Relaxed structures from a DFT study of these cases:
- H2 adsorbed on Si(100)-(2×1), with one H on each dimer atom, carrying the product of Si-H* + MoO2Cl2 → Si-MoO2Cl* + HCl (with one of its O inserted into a bond of the surface)
- the reaction MoOCl(μ-O)* + H2 → MoHCl(OH)(μ-O)* on Si(100)-(2×1), with one H on each dimer atom, carrying the product of Si-H* + MoO2Cl2 → Si-MoO2Cl* + HCl (with one of its O inserted into a bond of the surface)
- the reaction MoOCl(μ-O)* + H2 → MoHO(μ-O)* + HCl on Si(100)-(2×1), with one H on each dimer atom, carrying the product of Si-H* + MoO2Cl2 → Si-MoO2Cl* + HCl (with one of its O inserted into a bond of the surface)

They can include metastable forms and reference structures, such as a clean host or a free molecule. Learned potentials proposed many of the starting structures, and made any amorphous part.

A slab (H24MoO2Si56, net moment 2 μB), relaxed in r2SCAN+rVV10 with the first 32 atoms held:
83
Lattice="10.8715 0 0 0 10.8715 0 0 0 27.5" pbc="T T F"
H 0.806 0.806 6.006
H 6.239 0.804 6
H 1.912 1.912 6.006
H 7.35 1.914 6
H 3.524 3.524 6.006
H 8.957 3.522 6
H 4.63 4.63 6.006
H 10.068 4.632 6
H 0.804 6.239 6
H 6.242 6.242 6.006
H 7.348 7.348 6.006
H 1.914 7.35 6
H 3.522 8.957 6
H 8.959 8.959 6.006
H 4.632 10.068 6
H 10.066 10.066 6.006
Si 0 0 6.928
Si 5.436 0 6.928
Si 2.718 2.718 6.928
Si 8.154 2.718 6.928
Si 0 5.436 6.928
Si 5.436 5.436 6.928
Si 2.718 8.154 6.928
Si 8.154 8.154 6.928
Si 4.077 1.359 8.287
Si 9.513 1.359 8.287
Si 1.359 4.077 8.287
Si 6.795 4.077 8.287
Si 4.077 6.795 8.287
Si 9.513 6.795 8.287
Si 1.359 9.513 8.287
Si 6.795 9.513 8.287
Si 8.134 0.024 9.645
Si 5.462 2.694 9.639
Si 10.845 2.744 9.649
Si 2.694 5.46 9.643
Si 0.027 8.128 9.639
Si 5.416 8.169 9.643
Si 2.74 10.854 9.631
Si 8.167 5.42 9.657
Si 1.352 1.347 10.912
Si 4.064 4.06 10.91
Si 9.517 9.505 10.911
Si 6.773 6.788 10.952
Si 6.801 1.37 11.082
Si 9.514 4.088 11.098
Si 1.367 6.801 11.084
Si 4.086 9.527 11.057
Si 2.726 2.688 12.223
Si 8.163 8.153 12.235
Si 0.003 10.859 12.235
Si 5.4 5.395 12.265
Si 8.145 2.735 12.501
Si 0.008 5.454 12.498
Si 2.716 8.196 12.459
Si 5.451 10.864 12.465
Si 9.598 1.292 13.71
Si 3.998 1.386 13.708
Si 1.426 3.956 13.696
Si 4.298 6.919 13.66
Si 9.434 6.878 13.74
Si 6.936 9.496 13.709
Si 1.282 9.585 13.747
Si 6.695 4.156 13.771
Si 0.507 2.189 14.927
Si 2.211 0.495 14.959
Si 4.969 3.091 14.989
Si 7.624 5.982 14.954
O 3.518 6.167 15.021
Si 6.033 7.795 15.009
Si 10.364 8.666 14.964
Si 8.697 10.402 14.95
Si 3.083 4.55 15.238
H 2.663 8.493 16.135
H 0.133 2.606 16.311
H 5.419 2.617 16.33
H 8.018 5.59 16.339
H 8.286 10.78 16.334
H 2.593 0.173 16.361
H 10.73 8.286 16.358
H 2.588 4.528 16.644
Mo 4.069 7.594 16.592
O 4.298 7.511 18.247

A slab (ClH25MoO2Si56, net moment 2 μB), relaxed in r2SCAN+rVV10 with the first 32 atoms held:
85
Lattice="10.8715 0 0 0 10.8715 0 0 0 27.5" pbc="T T F"
H 0.806 0.806 6.006
H 6.239 0.804 6
H 1.912 1.912 6.006
H 7.35 1.914 6
H 3.524 3.524 6.006
H 8.957 3.522 6
H 4.63 4.63 6.006
H 10.068 4.632 6
H 0.804 6.239 6
H 6.242 6.242 6.006
H 7.348 7.348 6.006
H 1.914 7.35 6
H 3.522 8.957 6
H 8.959 8.959 6.006
H 4.632 10.068 6
H 10.066 10.066 6.006
Si 0 0 6.928
Si 5.436 0 6.928
Si 2.718 2.718 6.928
Si 8.154 2.718 6.928
Si 0 5.436 6.928
Si 5.436 5.436 6.928
Si 2.718 8.154 6.928
Si 8.154 8.154 6.928
Si 4.077 1.359 8.287
Si 9.513 1.359 8.287
Si 1.359 4.077 8.287
Si 6.795 4.077 8.287
Si 4.077 6.795 8.287
Si 9.513 6.795 8.287
Si 1.359 9.513 8.287
Si 6.795 9.513 8.287
Si 8.132 0.025 9.643
Si 5.462 2.695 9.636
Si 10.844 2.745 9.649
Si 2.698 5.457 9.643
Si 0.03 8.127 9.638
Si 5.417 8.167 9.645
Si 2.74 10.853 9.633
Si 8.164 5.421 9.661
Si 1.354 1.35 10.912
Si 4.069 4.058 10.911
Si 9.517 9.506 10.905
Si 6.76 6.78 10.963
Si 6.802 1.375 11.079
Si 9.513 4.088 11.098
Si 1.373 6.801 11.081
Si 4.086 9.523 11.058
Si 2.73 2.689 12.222
Si 8.168 8.146 12.228
Si 10.867 10.866 12.228
Si 5.375 5.402 12.286
Si 5.446 0.003 12.458
Si 8.139 2.739 12.502
Si 0.023 5.446 12.49
Si 2.717 8.193 12.464
Si 9.605 1.307 13.71
Si 4.004 1.396 13.714
Si 1.458 3.977 13.698
Si 4.255 6.907 13.711
Si 9.449 6.871 13.728
Si 6.948 9.517 13.687
Si 1.281 9.593 13.729
Si 6.682 4.15 13.777
Si 2.208 0.5 14.948
Si 0.519 2.21 14.918
Si 7.657 5.959 14.949
Si 6.067 7.76 14.91
Si 8.709 10.405 14.942
Si 4.961 3.096 15.016
Si 10.372 8.663 14.951
O 3.543 6.181 15.078
Si 3.095 4.58 15.277
H 3.005 8.397 15.877
H 0.14 2.613 16.305
H 5.428 2.591 16.341
H 8.034 5.606 16.348
H 10.748 8.289 16.346
H 8.287 10.77 16.33
H 2.577 0.156 16.35
H 2.497 4.459 16.629
Mo 4.376 7.791 16.694
H 5.687 9.734 17.576
O 4.828 9.306 17.684
Cl 4.778 5.861 17.879

A slab (ClH25MoO2Si56), relaxed in r2SCAN+rVV10 with the first 32 atoms held:
85
Lattice="10.8715 0 0 0 10.8715 0 0 0 27.5" pbc="T T F"
H 0.806 0.806 6.006
H 6.239 0.804 6
H 1.912 1.912 6.006
H 7.35 1.914 6
H 3.524 3.524 6.006
H 8.957 3.522 6
H 4.63 4.63 6.006
H 10.068 4.632 6
H 0.804 6.239 6
H 6.242 6.242 6.006
H 7.348 7.348 6.006
H 1.914 7.35 6
H 3.522 8.957 6
H 8.959 8.959 6.006
H 4.632 10.068 6
H 10.066 10.066 6.006
Si 0 0 6.928
Si 5.436 0 6.928
Si 2.718 2.718 6.928
Si 8.154 2.718 6.928
Si 0 5.436 6.928
Si 5.436 5.436 6.928
Si 2.718 8.154 6.928
Si 8.154 8.154 6.928
Si 4.077 1.359 8.287
Si 9.513 1.359 8.287
Si 1.359 4.077 8.287
Si 6.795 4.077 8.287
Si 4.077 6.795 8.287
Si 9.513 6.795 8.287
Si 1.359 9.513 8.287
Si 6.795 9.513 8.287
Si 8.133 0.025 9.643
Si 5.463 2.691 9.636
Si 10.845 2.743 9.649
Si 2.697 5.459 9.64
Si 0.026 8.128 9.641
Si 5.415 8.169 9.644
Si 2.741 10.853 9.636
Si 8.167 5.422 9.66
Si 1.355 1.35 10.915
Si 4.066 4.056 10.901
Si 9.513 9.509 10.911
Si 6.765 6.786 10.956
Si 6.803 1.369 11.081
Si 9.516 4.088 11.096
Si 1.371 6.801 11.08
Si 4.086 9.52 11.065
Si 2.727 2.698 12.223
Si 8.155 8.158 12.236
Si -0.001 10.864 12.234
Si 5.382 5.397 12.262
Si 8.143 2.737 12.498
Si 0.024 5.449 12.49
Si 2.714 8.187 12.468
Si 5.448 10.869 12.467
Si 9.608 1.308 13.709
Si 4.005 1.401 13.706
Si 1.456 3.982 13.709
Si 4.27 6.892 13.686
Si 9.451 6.88 13.716
Si 6.951 9.526 13.725
Si 1.278 9.59 13.742
Si 6.682 4.148 13.763
Si 2.213 0.507 14.944
Si 0.519 2.21 14.923
Si 7.667 5.954 14.925
Si 6.066 7.742 14.905
Si 4.967 3.094 15.01
Si 10.36 8.666 14.958
Si 8.717 10.42 14.958
O 3.591 6.174 15.07
Si 3.107 4.586 15.273
H 2.601 0.179 16.343
H 0.141 2.608 16.311
H 5.439 2.59 16.332
H 8.033 5.613 16.328
H 8.308 10.792 16.344
H 10.695 8.277 16.355
H 2.565 4.507 16.655
Mo 4.716 7.346 16.995
H 6.095 8.319 17.018
Cl 2.604 8.209 17.242
O 5.252 5.857 17.502
H 5.133 8.216 18.363

A slab (ClH25MoO2Si56), relaxed in r2SCAN+rVV10 with the first 32 atoms held:
85
Lattice="10.8715 0 0 0 10.8715 0 0 0 27.5" pbc="T T F"
H 0.806 0.806 6.006
H 6.239 0.804 6
H 1.912 1.912 6.006
H 7.35 1.914 6
H 3.524 3.524 6.006
H 8.957 3.522 6
H 4.63 4.63 6.006
H 10.068 4.632 6
H 0.804 6.239 6
H 6.242 6.242 6.006
H 7.348 7.348 6.006
H 1.914 7.35 6
H 3.522 8.957 6
H 8.959 8.959 6.006
H 4.632 10.068 6
H 10.066 10.066 6.006
Si 0 0 6.928
Si 5.436 0 6.928
Si 2.718 2.718 6.928
Si 8.154 2.718 6.928
Si 0 5.436 6.928
Si 5.436 5.436 6.928
Si 2.718 8.154 6.928
Si 8.154 8.154 6.928
Si 4.077 1.359 8.287
Si 9.513 1.359 8.287
Si 1.359 4.077 8.287
Si 6.795 4.077 8.287
Si 4.077 6.795 8.287
Si 9.513 6.795 8.287
Si 1.359 9.513 8.287
Si 6.795 9.513 8.287
Si 8.131 0.023 9.643
Si 5.464 2.688 9.634
Si 10.845 2.745 9.649
Si 2.696 5.457 9.64
Si 0.026 8.13 9.638
Si 5.416 8.17 9.646
Si 2.741 10.855 9.637
Si 8.165 5.424 9.661
Si 1.356 1.354 10.917
Si 4.063 4.047 10.898
Si 9.51 9.503 10.909
Si 6.767 6.789 10.961
Si 6.797 1.364 11.081
Si 9.513 4.088 11.096
Si 1.371 6.803 11.077
Si 4.093 9.53 11.066
Si 2.733 2.692 12.234
Si 8.153 8.165 12.246
Si 10.864 10.867 12.223
Si 5.386 5.38 12.253
Si 5.45 0 12.487
Si 8.14 2.728 12.491
Si 0.014 5.459 12.486
Si 2.722 8.189 12.459
Si 9.603 1.305 13.705
Si 3.996 1.396 13.738
Si 1.455 3.999 13.697
Si 4.314 6.913 13.656
Si 9.44 6.876 13.728
Si 6.945 9.517 13.739
Si 1.277 9.595 13.723
Si 6.686 4.14 13.756
Si 0.507 2.227 14.911
Si 7.643 5.949 14.929
Si 6.064 7.75 14.944
Si 10.368 8.668 14.95
Si 2.182 0.512 14.952
Si 4.964 3.112 15.014
Si 8.715 10.42 14.97
O 3.585 6.228 15.085
Si 3.101 4.609 15.261
H 0.125 2.626 16.297
H 8.018 5.576 16.323
H 10.764 8.285 16.338
H 2.491 0.17 16.365
H 5.424 2.646 16.353
H 8.332 10.797 16.359
H 2.572 4.552 16.651
Mo 4.366 7.439 16.803
H 2.565 7.408 17.157
Cl 4.808 9.753 17.172
H 2.878 8.097 17.613
O 5.079 6.46 17.927

A slab (ClH23MoO2Si56), relaxed in r2SCAN+rVV10 with the first 32 atoms held:
83
Lattice="10.8715 0 0 0 10.8715 0 0 0 27.5" pbc="T T F"
H 0.806 0.806 6.006
H 6.239 0.804 6
H 1.912 1.912 6.006
H 7.35 1.914 6
H 3.524 3.524 6.006
H 8.957 3.522 6
H 4.63 4.63 6.006
H 10.068 4.632 6
H 0.804 6.239 6
H 6.242 6.242 6.006
H 7.348 7.348 6.006
H 1.914 7.35 6
H 3.522 8.957 6
H 8.959 8.959 6.006
H 4.632 10.068 6
H 10.066 10.066 6.006
Si 0 0 6.928
Si 5.436 0 6.928
Si 2.718 2.718 6.928
Si 8.154 2.718 6.928
Si 0 5.436 6.928
Si 5.436 5.436 6.928
Si 2.718 8.154 6.928
Si 8.154 8.154 6.928
Si 4.077 1.359 8.287
Si 9.513 1.359 8.287
Si 1.359 4.077 8.287
Si 6.795 4.077 8.287
Si 4.077 6.795 8.287
Si 9.513 6.795 8.287
Si 1.359 9.513 8.287
Si 6.795 9.513 8.287
Si 8.133 0.024 9.644
Si 5.465 2.69 9.636
Si 10.845 2.744 9.648
Si 2.696 5.46 9.638
Si 0.02 8.132 9.641
Si 5.418 8.167 9.646
Si 2.744 10.85 9.636
Si 8.166 5.423 9.661
Si 1.354 1.348 10.91
Si 4.067 4.059 10.897
Si 9.505 9.505 10.918
Si 6.771 6.79 10.962
Si 6.802 1.365 11.082
Si 9.512 4.086 11.096
Si 1.367 6.803 11.074
Si 4.093 9.52 11.066
Si 2.731 2.695 12.212
Si 10.87 10.863 12.228
Si 5.392 5.39 12.261
Si 8.149 8.162 12.258
Si 8.141 2.732 12.498
Si 0.012 5.46 12.483
Si 2.714 8.183 12.461
Si 5.459 10.86 12.476
Si 9.607 1.302 13.707
Si 4.003 1.395 13.696
Si 1.445 3.982 13.68
Si 4.313 6.924 13.664
Si 9.447 6.879 13.732
Si 1.282 9.592 13.733
Si 6.692 4.153 13.767
Si 6.938 9.512 13.761
Si 2.21 0.514 14.935
Si 0.518 2.214 14.911
Si 7.65 5.967 14.94
Si 4.973 3.083 14.998
Si 6.04 7.755 15.006
Si 10.376 8.664 14.962
Si 8.724 10.416 14.968
O 3.599 6.162 15.075
Si 3.092 4.545 15.25
H 2.59 0.2 16.337
H 0.147 2.623 16.297
H 5.422 2.596 16.334
H 8.039 5.589 16.327
H 10.764 8.279 16.349
H 8.337 10.799 16.356
H 2.56 4.513 16.642
Mo 4.517 7.029 16.802
Cl 3.151 8.668 17.609
O 5.604 6.22 17.758

A slab (ClH23MoO2Si56), relaxed in r2SCAN+rVV10 with the first 32 atoms held:
83
Lattice="10.8715 0 0 0 10.8715 0 0 0 27.5" pbc="T T F"
H 0.806 0.806 6.006
H 6.239 0.804 6
H 1.912 1.912 6.006
H 7.35 1.914 6
H 3.524 3.524 6.006
H 8.957 3.522 6
H 4.63 4.63 6.006
H 10.068 4.632 6
H 0.804 6.239 6
H 6.242 6.242 6.006
H 7.348 7.348 6.006
H 1.914 7.35 6
H 3.522 8.957 6
H 8.959 8.959 6.006
H 4.632 10.068 6
H 10.066 10.066 6.006
Si 0 0 6.928
Si 5.436 0 6.928
Si 2.718 2.718 6.928
Si 8.154 2.718 6.928
Si 0 5.436 6.928
Si 5.436 5.436 6.928
Si 2.718 8.154 6.928
Si 8.154 8.154 6.928
Si 4.077 1.359 8.287
Si 9.513 1.359 8.287
Si 1.359 4.077 8.287
Si 6.795 4.077 8.287
Si 4.077 6.795 8.287
Si 9.513 6.795 8.287
Si 1.359 9.513 8.287
Si 6.795 9.513 8.287
Si 8.132 0.024 9.644
Si 5.465 2.689 9.636
Si 10.844 2.744 9.648
Si 2.696 5.459 9.638
Si 0.02 8.132 9.641
Si 5.418 8.167 9.646
Si 2.744 10.851 9.636
Si 8.165 5.424 9.661
Si 1.354 1.348 10.91
Si 4.067 4.057 10.897
Si 9.504 9.505 10.918
Si 6.771 6.79 10.963
Si 6.802 1.364 11.083
Si 9.512 4.086 11.096
Si 1.368 6.803 11.072
Si 4.093 9.522 11.066
Si 2.731 2.694 12.213
Si 10.869 10.864 12.227
Si 5.39 5.39 12.261
Si 8.148 8.163 12.259
Si 8.141 2.732 12.499
Si 0.013 5.46 12.481
Si 2.715 8.184 12.457
Si 5.459 10.86 12.479
Si 9.608 1.302 13.708
Si 4.003 1.397 13.699
Si 1.445 3.983 13.68
Si 4.313 6.926 13.662
Si 9.448 6.879 13.73
Si 1.283 9.592 13.73
Si 6.692 4.153 13.767
Si 6.94 9.511 13.766
Si 2.21 0.513 14.936
Si 0.519 2.215 14.911
Si 7.654 5.965 14.938
Si 4.972 3.089 15
Si 6.042 7.748 15.004
Si 10.379 8.664 14.96
Si 8.727 10.416 14.97
O 3.591 6.173 15.073
Si 3.091 4.553 15.249
H 2.586 0.193 16.337
H 0.147 2.623 16.298
H 5.418 2.603 16.337
H 8.043 5.589 16.325
H 10.77 8.278 16.347
H 8.341 10.796 16.36
H 2.56 4.522 16.641
Mo 4.526 7.017 16.805
O 5.605 6.155 17.725
Cl 3.239 8.7 17.656

A slab (H24MoO2Si56), relaxed in r2SCAN+rVV10 with the first 32 atoms held:
83
Lattice="10.8715 0 0 0 10.8715 0 0 0 27.5" pbc="T T F"
H 0.806 0.806 6.006
H 6.239 0.804 6
H 1.912 1.912 6.006
H 7.35 1.914 6
H 3.524 3.524 6.006
H 8.957 3.522 6
H 4.63 4.63 6.006
H 10.068 4.632 6
H 0.804 6.239 6
H 6.242 6.242 6.006
H 7.348 7.348 6.006
H 1.914 7.35 6
H 3.522 8.957 6
H 8.959 8.959 6.006
H 4.632 10.068 6
H 10.066 10.066 6.006
Si 0 0 6.928
Si 5.436 0 6.928
Si 2.718 2.718 6.928
Si 8.154 2.718 6.928
Si 0 5.436 6.928
Si 5.436 5.436 6.928
Si 2.718 8.154 6.928
Si 8.154 8.154 6.928
Si 4.077 1.359 8.287
Si 9.513 1.359 8.287
Si 1.359 4.077 8.287
Si 6.795 4.077 8.287
Si 4.077 6.795 8.287
Si 9.513 6.795 8.287
Si 1.359 9.513 8.287
Si 6.795 9.513 8.287
Si 8.133 0.025 9.645
Si 5.465 2.691 9.636
Si 10.844 2.745 9.649
Si 2.694 5.458 9.641
Si 0.026 8.128 9.64
Si 5.417 8.169 9.644
Si 2.742 10.852 9.634
Si 8.166 5.423 9.659
Si 1.354 1.349 10.91
Si 4.066 4.055 10.901
Si 9.512 9.504 10.911
Si 6.77 6.788 10.957
Si 6.806 1.373 11.084
Si 9.511 4.089 11.098
Si 1.364 6.798 11.082
Si 4.089 9.523 11.063
Si 2.728 2.692 12.22
Si 8.157 8.158 12.242
Si 10.87 10.865 12.226
Si 5.388 5.393 12.257
Si 8.143 2.742 12.508
Si 0.003 5.455 12.498
Si 2.72 8.179 12.459
Si 5.457 10.869 12.466
Si 9.614 1.306 13.712
Si 4.007 1.397 13.705
Si 1.446 3.979 13.693
Si 4.319 6.925 13.666
Si 9.427 6.878 13.744
Si 6.943 9.511 13.721
Si 1.277 9.58 13.723
Si 6.684 4.165 13.775
Si 2.22 0.484 14.935
Si 0.532 2.2 14.926
Si 4.96 3.103 15.003
Si 7.61 5.993 14.959
Si 6.024 7.81 15.013
Si 10.368 8.667 14.959
Si 8.714 10.415 14.951
O 3.585 6.185 15.06
Si 3.084 4.578 15.256
H 2.609 0.114 16.329
H 0.16 2.6 16.316
H 5.418 2.614 16.337
H 8.003 5.603 16.344
H 8.312 10.792 16.338
H 10.75 8.295 16.351
H 2.538 4.525 16.636
Mo 4.291 7.33 16.75
H 2.657 7.891 16.89
O 4.774 6.109 17.765

A slab (H24MoO2Si56, net moment 2 μB), relaxed in r2SCAN+rVV10 with the first 32 atoms held:
83
Lattice="10.8715 0 0 0 10.8715 0 0 0 27.5" pbc="T T F"
H 0.806 0.806 6.006
H 6.239 0.804 6
H 1.912 1.912 6.006
H 7.35 1.914 6
H 3.524 3.524 6.006
H 8.957 3.522 6
H 4.63 4.63 6.006
H 10.068 4.632 6
H 0.804 6.239 6
H 6.242 6.242 6.006
H 7.348 7.348 6.006
H 1.914 7.35 6
H 3.522 8.957 6
H 8.959 8.959 6.006
H 4.632 10.068 6
H 10.066 10.066 6.006
Si 0 0 6.928
Si 5.436 0 6.928
Si 2.718 2.718 6.928
Si 8.154 2.718 6.928
Si 0 5.436 6.928
Si 5.436 5.436 6.928
Si 2.718 8.154 6.928
Si 8.154 8.154 6.928
Si 4.077 1.359 8.287
Si 9.513 1.359 8.287
Si 1.359 4.077 8.287
Si 6.795 4.077 8.287
Si 4.077 6.795 8.287
Si 9.513 6.795 8.287
Si 1.359 9.513 8.287
Si 6.795 9.513 8.287
Si 8.134 0.024 9.645
Si 5.462 2.694 9.64
Si 10.845 2.744 9.649
Si 2.695 5.459 9.643
Si 0.027 8.128 9.64
Si 5.416 8.169 9.644
Si 2.74 10.854 9.631
Si 8.167 5.42 9.657
Si 1.352 1.346 10.912
Si 4.064 4.06 10.91
Si 9.516 9.505 10.911
Si 6.772 6.788 10.953
Si 6.801 1.369 11.083
Si 9.513 4.087 11.097
Si 1.368 6.801 11.084
Si 4.086 9.527 11.057
Si 2.727 2.687 12.222
Si 8.162 8.154 12.236
Si 0.003 10.858 12.234
Si 5.401 5.395 12.265
Si 8.145 2.733 12.501
Si 0.008 5.454 12.496
Si 2.718 8.195 12.458
Si 5.451 10.864 12.467
Si 9.598 1.29 13.708
Si 3.998 1.387 13.71
Si 1.425 3.955 13.693
Si 4.3 6.92 13.661
Si 9.434 6.877 13.739
Si 6.935 9.495 13.713
Si 1.283 9.583 13.747
Si 6.694 4.155 13.77
Si 0.506 2.189 14.925
Si 2.21 0.495 14.957
Si 4.967 3.094 14.99
Si 7.626 5.978 14.954
O 3.512 6.17 15.017
Si 6.036 7.791 15.012
Si 10.365 8.663 14.964
Si 8.699 10.401 14.951
Si 3.079 4.551 15.236
H 2.685 8.485 16.224
H 0.132 2.606 16.309
H 5.415 2.621 16.333
H 8.022 5.587 16.338
H 8.293 10.782 16.335
H 2.588 0.178 16.361
H 10.732 8.283 16.357
H 2.583 4.53 16.641
Mo 4.089 7.554 16.612
O 4.346 7.388 18.257

A slab (H24MoO2Si56), relaxed in r2SCAN+rVV10 with the first 32 atoms held:
83
Lattice="10.8715 0 0 0 10.8715 0 0 0 27.5" pbc="T T F"
H 0.806 0.806 6.006
H 6.239 0.804 6
H 1.912 1.912 6.006
H 7.35 1.914 6
H 3.524 3.524 6.006
H 8.957 3.522 6
H 4.63 4.63 6.006
H 10.068 4.632 6
H 0.804 6.239 6
H 6.242 6.242 6.006
H 7.348 7.348 6.006
H 1.914 7.35 6
H 3.522 8.957 6
H 8.959 8.959 6.006
H 4.632 10.068 6
H 10.066 10.066 6.006
Si 0 0 6.928
Si 5.436 0 6.928
Si 2.718 2.718 6.928
Si 8.154 2.718 6.928
Si 0 5.436 6.928
Si 5.436 5.436 6.928
Si 2.718 8.154 6.928
Si 8.154 8.154 6.928
Si 4.077 1.359 8.287
Si 9.513 1.359 8.287
Si 1.359 4.077 8.287
Si 6.795 4.077 8.287
Si 4.077 6.795 8.287
Si 9.513 6.795 8.287
Si 1.359 9.513 8.287
Si 6.795 9.513 8.287
Si 8.132 0.024 9.646
Si 5.461 2.696 9.642
Si 10.844 2.744 9.648
Si 2.698 5.458 9.642
Si 0.025 8.129 9.638
Si 5.417 8.168 9.645
Si 2.741 10.852 9.629
Si 8.164 5.42 9.659
Si 1.352 1.344 10.907
Si 4.065 4.064 10.918
Si 9.51 9.5 10.912
Si 6.771 6.788 10.96
Si 6.797 1.368 11.083
Si 9.51 4.084 11.095
Si 1.371 6.801 11.076
Si 4.092 9.533 11.056
Si 2.73 2.678 12.218
Si 8.162 8.149 12.245
Si 10.869 10.859 12.227
Si 5.403 5.396 12.283
Si 2.72 8.201 12.447
Si 8.139 2.73 12.5
Si 0.012 5.454 12.481
Si 5.456 10.862 12.476
Si 9.586 1.279 13.705
Si 4 1.388 13.717
Si 1.407 3.939 13.671
Si 4.29 6.93 13.667
Si 9.45 6.866 13.736
Si 6.924 9.478 13.725
Si 1.284 9.592 13.733
Si 6.707 4.159 13.78
Si 0.489 2.185 14.916
Si 2.201 0.503 14.957
Si 4.963 3.109 14.988
Si 7.652 5.978 14.959
O 3.424 6.183 15.015
Si 6.033 7.769 15.045
Si 10.374 8.66 14.952
Si 8.695 10.388 14.951
Si 3.047 4.535 15.216
H 0.12 2.615 16.296
H 5.387 2.65 16.343
H 8.054 5.574 16.339
H 10.766 8.281 16.342
H 3.688 9.034 16.284
H 8.307 10.77 16.34
H 2.547 0.19 16.368
Mo 4.196 7.438 16.54
H 2.559 4.515 16.627
O 4.843 7.403 18.071
